Task: estimate the PET-MAD-S 1.6 (machine-learned potential) result for Ag1 Cu1 In2 S4 (I-4).
Answer: V/N 22.8 Å³/atom

Task: estimate the GGA-PBEsol result for Al1 As2 Ga2 Sb1 (Cm).
Answer: V/N 24.8 Å³/atom